First-principles data

Co3Ge5Si [C2/m]; r2SCAN (remark: the magnetic order is undecided); largest local moment: 0.52 Bohr magnetons; volume magnetization μ$_{0M}$: 0.08 T; Fermi-level spin polarization magnitude: 8 %; energy of the lowest non-ferromagnetic order relative to the ferromagnetic state: 3 meV per magnetic atom
monoclinic Co$_{2}$Ir [Cm]; r2SCAN; largest local moment: 2.08 Bohr magnetons; volume magnetization μ$_{0M}$: 1.38 T; Fermi-level spin polarization magnitude: 46 %; energy of the lowest non-ferromagnetic order relative to the ferromagnetic state: 70 meV per magnetic atom
tetragonal Sr$_{5}$Hg$_{3}$ [I4/mcm]; r2SCAN; largest local moment: 0.23 Bohr magnetons; volume magnetization μ$_{0M}$: 0.00 T; Fermi-level spin polarization magnitude: 0.00 %; energy of the lowest non-ferromagnetic order relative to the ferromagnetic state: -13 meV per magnetic atom
Cr4Al [I4/mmm]; r2SCAN; largest local moment: 2.55 Bohr magnetons; volume magnetization μ$_{0M}$: 0.00 T; Fermi-level spin polarization magnitude: 0.00 %
Be31PdO32 [P1]; r2SCAN (remark: the magnetic order is undecided); largest local moment: 1.07 Bohr magnetons; volume magnetization μ$_{0M}$: 0.05 T; energy of the lowest non-ferromagnetic order relative to the ferromagnetic state: 0.0 meV per magnetic atom
tetragonal Cu$_{2}$FeSiSe$_{4}$ [I$\bar{4}$2m]; r2SCAN; largest local moment: 3.28 Bohr magnetons; volume magnetization μ$_{0M}$: 0.00 T; energy of the lowest non-ferromagnetic order relative to the ferromagnetic state: -15 meV per magnetic atom
monoclinic Ce$_{2}$PbC$_{2}$ [C2/c]; r2SCAN; largest local moment: 0.63 Bohr magnetons; volume magnetization μ$_{0M}$: 0.00 T; Fermi-level spin polarization magnitude: 0.00 %; energy of the lowest non-ferromagnetic order relative to the ferromagnetic state: -18 meV per magnetic atom
FeRhSb6 [C2/m]; r²SCAN+rVV10; largest local moment: 1.51 Bohr magnetons; volume magnetization μ$_{0M}$: 0.00 T; Fermi-level spin polarization magnitude: 0.00 %; energy of the lowest non-ferromagnetic order relative to the ferromagnetic state: -23 meV per magnetic atom
Y2Co2Ga [Immm]; r2SCAN; largest local moment: 1.53 Bohr magnetons; volume magnetization μ$_{0M}$: 0.29 T; Fermi-level spin polarization magnitude: 21 %; energy of the lowest non-ferromagnetic order relative to the ferromagnetic state: 53 meV per magnetic atom
triclinic Y$_{8}$Sc$_{7}$CrO$_{24}$ [P$\bar{1}$]; r²SCAN0 (remark: the magnetic order is undecided); largest local moment: 2.47 Bohr magnetons; volume magnetization μ$_{0M}$: 0.07 T; energy of the lowest non-ferromagnetic order relative to the ferromagnetic state: 0.0 meV per magnetic atom
orthorhombic FeB$_{2}$O$_{4}$ [Pbcn]; r2SCAN (remark: the magnetic order is undecided); largest local moment: 3.29 Bohr magnetons; volume magnetization μ$_{0M}$: 0.00 T; energy of the lowest non-ferromagnetic order relative to the ferromagnetic state: -62 meV per magnetic atom
trigonal HgMnTeO$_{6}$ [P312]; r²SCAN+U; largest local moment: 2.63 Bohr magnetons; volume magnetization μ$_{0M}$: 0.31 T; energy of the lowest non-ferromagnetic order relative to the ferromagnetic state: 1 meV per magnetic atom